Computed values

Q: What does r2SCAN+rVV10 give for TlNO3 (space group Pnma)?
A: The εs is 11.9.

Q: What does r2SCAN+rVV10 give for K35F39 (space group P2/m)?
A: The εs is 5.1.

Q: What does DFT (r2SCAN) give for LaLuO3 (space group R3c)?
A: The εs is 21.4.
In the lab, LaLuO3 (perovskite, Pnma) shows a static permittivity of 22 (single crystal).

Task: estimate the r2SCAN+rVV10 result for CsPt2O3 (space group P-3m1).
Answer: εs 9.3